Rh2CuAl (Fm-3m)
functional: DFT-HSE06
density of electronic states g(E) within roughly 0.2 eV on either side of the Fermi level: 0.470 states/eV per atom
mean carrier speed at the Fermi energy: 7.178 10⁵ m/s

SnSeTe (P-3m1, trigonal), +3% (0001) biaxial strain, out-of-plane dimension fixed
functional: DFT (LDA)
remark: doubtful
density of electronic states g(E) within roughly 0.2 eV on either side of the Fermi level: 0.592 states/eV per atom

Hf3Si2 (P4/mbm, tetragonal), biaxial ε∥ = -0.5%, (001) plane
functional: vdW-DF-cx
density of electronic states g(E) within roughly 0.2 eV on either side of the Fermi level: 0.710 states/eV per atom
E(ε) − E(0): 0.623 meV atom⁻¹
average of the two in-plane principal stresses (tension taken as positive): -1.238 GPa

AuCd-type NbPt, shear strain of +1.8% between the [010] and [001] directions
functional: DFT-r2SCAN
density of electronic states g(E) within roughly 0.2 eV on either side of the Fermi level: 0.830 states/eV per atom
mean carrier speed at the Fermi energy: 4.181 10⁵ m/s
E(ε) − E(0): 1.130 meV atom⁻¹
shearing stress (τ): 1.233 GPa

TaBrCl (P3m1, trigonal)
functional: mTASK
density of electronic states g(E) within roughly 0.2 eV on either side of the Fermi level: 0.350 states/eV per atom
mean carrier speed at the Fermi energy: 6.344 10⁵ m/s

epsilon-FeSi-type nickel monosilicide, uniaxial [111] strain of +2.4%
functional: AM05
density of electronic states g(E) within roughly 0.2 eV on either side of the Fermi level: 0.336 states/eV per atom
E(ε) − E(0): 4.071 meV atom⁻¹
uniaxial stress (tension positive): 4.707 GPa

Hf2Zr3Rh (R-3m)
functional: sX-LDA
density of electronic states g(E) within roughly 0.2 eV on either side of the Fermi level: 1.016 states/eV per atom

Ir2Ni (Immm)
functional: DFT-r2SCAN
density of electronic states g(E) within roughly 0.2 eV on either side of the Fermi level: 1.074 states/eV per atom
mean carrier speed at the Fermi energy: 3.735 10⁵ m/s
Hill shear modulus: 166.4 GPa
E_Hill: 427.1 GPa
isotropic Poisson ratio (VRH): 0.283
longitudinal sound speed in the polycrystalline material: 5.424 km s⁻¹

Ru7Rh (Fm-3m, cubic)
functional: DFT-HSE06
density of electronic states g(E) within roughly 0.2 eV on either side of the Fermi level: 0.790 states/eV per atom

TiAu5 (Cmmm)
functional: BLYP
density of electronic states g(E) within roughly 0.2 eV on either side of the Fermi level: 0.743 states/eV per atom
spin polarization P close to the Fermi level: 29.05 %
largest local magnetic moment (spin contribution): 0.579 μB

CsCl-type ruthenium monoaluminide, biaxial ε∥ = -1.5%, (110) plane
functional: vdW-DF3-opt2
density of electronic states g(E) within roughly 0.2 eV on either side of the Fermi level: 0.772 states/eV per atom
mean carrier speed at the Fermi energy: 5.652 10⁵ m/s
E(ε) − E(0): 7.995 meV atom⁻¹
average of the two in-plane principal stresses (tension taken as positive): -6.598 GPa

Ti4N2PSe (P-6m2, hexagonal)
functional: DFT-HSE06
density of electronic states g(E) within roughly 0.2 eV on either side of the Fermi level: 0.302 states/eV per atom

L12 MnNi3 (Pm-3m, cubic)
functional: r2SCAN+rVV10
density of electronic states g(E) within roughly 0.2 eV on either side of the Fermi level: 0.483 states/eV per atom
mean carrier speed at the Fermi energy: 4.675 10⁵ m/s
spin polarization P close to the Fermi level: -25.45 %
largest local magnetic moment (spin contribution): 3.598 μB
expt.: ordered moment 3.2 μB (for Mn, ordered alloy)

Hf2GaC (R-3m), -1.5% uniaxial strain along [11-20]
functional: HISS
density of electronic states g(E) within roughly 0.2 eV on either side of the Fermi level: 0.217 states/eV per atom
mean carrier speed at the Fermi energy: 6.903 10⁵ m/s
E(ε) − E(0): 3.251 meV atom⁻¹
uniaxial stress (tension positive): -4.315 GPa

CdSb2 (P-3m1)
functional: DFT-r2SCAN
density of electronic states g(E) within roughly 0.2 eV on either side of the Fermi level: 0.399 states/eV per atom
mean carrier speed at the Fermi energy: 8.626 10⁵ m/s
free-carrier plasma energy averaged over all directions: 6.168 eV
in-plane Drude plasma frequency: 6.175 eV
intraband plasma frequency ωp (E ∥ c): 6.153 eV
orientation-averaged ρλ product: 13.66 10⁻¹⁶ Ω m²

Ag2AuIn (P4/mmm, tetragonal)
functional: LAK
density of electronic states g(E) within roughly 0.2 eV on either side of the Fermi level: 0.298 states/eV per atom
mean carrier speed at the Fermi energy: 12.07 10⁵ m/s

Ta2Co (I4/mcm, tetragonal), biaxial ε∥ = -3%, (001) plane
functional: BEEF-vdW
density of electronic states g(E) within roughly 0.2 eV on either side of the Fermi level: 0.846 states/eV per atom
E(ε) − E(0): 39.83 meV atom⁻¹
average of the two in-plane principal stresses (tension taken as positive): -13.94 GPa

Mn3ZnC (Pm-3m, cubic), biaxial ε∥ = +2.4%, (110) plane
functional: DFT-PBEsol
density of electronic states g(E) within roughly 0.2 eV on either side of the Fermi level: 0.791 states/eV per atom
spin polarization P close to the Fermi level: -14.36 %
largest local magnetic moment (spin contribution): 2.110 μB
average of the two in-plane principal stresses (tension taken as positive): 4.877 GPa
expt.: unstrained Mn3ZnC (cubic, Pm-3m): ordered moment 1.6 μB (for Mn, ferromagnetic cubic phase, between 233 K and 380 K)

Sc2AsTe (P6_3/mmc, hexagonal)
functional: optB88-vdW
density of electronic states g(E) within roughly 0.2 eV on either side of the Fermi level: 0.568 states/eV per atom

CaAg2La (Fm-3m, cubic), with the lattice vectors of CaMg2La
functional: MN12-L
density of electronic states g(E) within roughly 0.2 eV on either side of the Fermi level: 0.910 states/eV per atom
mean carrier speed at the Fermi energy: 3.914 10⁵ m/s

ordered InP0.2As0.4Sb0.4 (C2/m, monoclinic), shear strain of +4.5% between the [001] and [010] directions
functional: r2SCAN+SOC
density of electronic states g(E) within roughly 0.2 eV on either side of the Fermi level: 0.451 states/eV per atom

CaSc3N (Pm-3m, cubic)
functional: r2SCAN+SOC
density of electronic states g(E) within roughly 0.2 eV on either side of the Fermi level: 1.348 states/eV per atom

NbPt2Ge3 (Pm, monoclinic)
functional: MS-PBEl
density of electronic states g(E) within roughly 0.2 eV on either side of the Fermi level: 0.403 states/eV per atom

Ca3ZnAl3Ga2 (P-62m), on the lattice of Ca3ZnAl3Sn2
functional: DFT-r2SCAN
density of electronic states g(E) within roughly 0.2 eV on either side of the Fermi level: 0.443 states/eV per atom